Computed values

According to DFT-r2SCAN, Ta(Hf)-V(O) in ordered Hf0.5Zr0.5O2 [Pc, No. 7] (+3 charge state, polar o-phase, Hf and Zr ordered on alternate (001) planes, O site with O–Hf = 2.13–2.25 Å (×2) and O–Zr = 2.13–2.26 Å (×2)) (remark: such values missed their lab check) has an initial-state ΔEB(O 1s), defective minus perfect crystal, for a single atom 1.7 Å from the defect centre (lower signed value of 2 site types there) of 0.70 eV, an initial-state O 1s core-level binding energy shift relative to the pristine crystal for an atom 1.7 Å from the defect center (higher value of 2 inequivalent site types at that distance) of 0.92 eV, an initial-state O 1s core-level shift ΔEB with respect to the perfect crystal for the atom at 1.9 Å from the defect centre of 1.21 eV, an initial-state O 1s core-level binding energy shift relative to the pristine crystal, averaged over 2 atoms at 2.9 Å from the defect center (lower value of 2 inequivalent site types at that distance) of 0.64 eV, an initial-state O 1s core-level binding energy shift relative to the pristine crystal for an atom 2.9 Å from the defect center (higher value of 2 inequivalent site types at that distance) of 0.74 eV and an initial-state O 1s core-level binding energy shift relative to the pristine crystal, averaged over 2 atoms at 3.1 Å from the defect center (lower value of 2 inequivalent site types at that distance) of 0.53 eV.
According to DFT-r2SCAN, F(O)-Y(Zr) in monoclinic ZrO2 (O site (3 × Zr, 2.05–2.16 Å), q = 0) (remark: such values missed their lab check) has an initial-state ΔEB(O 1s), defective minus perfect crystal, for a single atom 3.4 Å from the defect centre (lower signed value of 2 site types there) of -0.06 eV, an initial-state O 1s core-level binding energy shift relative to the pristine crystal for an atom 3.4 Å from the defect center (higher value of 2 inequivalent site types at that distance) of 0.05 eV, an initial-state O 1s core-level binding energy shift relative to the pristine crystal, averaged over 2 atoms at 3.6 Å from the defect center (lower value of 2 inequivalent site types at that distance) of 0.04 eV, an initial-state O 1s core-level binding energy shift relative to the pristine crystal for an atom 3.6 Å from the defect center (higher value of 2 inequivalent site types at that distance) of 0.09 eV, an initial-state O 1s core-level shift ΔEB with respect to the perfect crystal for the atom at 4.8 Å from the defect centre of 0.19 eV and an initial-state O 1s core-level shift ΔEB with respect to the perfect crystal for the atom at 5.1 Å from the defect centre of 0.21 eV.
At the DFT-r2SCAN level, Zr(Hf)-V(O) in monoclinic HfO2 [P21/c, No. 14] (O site (4 × Hf, 2.14–2.25 Å), q = -2) (remark: such values missed their lab check; the ground state's spin is unsure) shows an initial-state O 1s core-level shift ΔEB with respect to the perfect crystal for the atom at 2.1 Å from the defect centre of -0.35 eV, an initial-state ΔEB(O 1s), defective minus perfect crystal, for a single atom 2.3 Å from the defect centre (lower signed value of 2 site types there) of -0.48 eV, an initial-state O 1s core-level binding energy shift relative to the pristine crystal for an atom 2.3 Å from the defect center (higher value of 2 inequivalent site types at that distance) of -0.38 eV, an initial-state O 1s core-level shift ΔEB with respect to the perfect crystal for the atom at 2.6 Å from the defect centre of -0.65 eV, an initial-state O 1s core-level shift ΔEB with respect to the perfect crystal for the atom at 2.9 Å from the defect centre of -0.55 eV and an initial-state ΔEB(O 1s), defective minus perfect crystal, for a single atom 3.1 Å from the defect centre (lower signed value of 2 site types there) of -0.60 eV.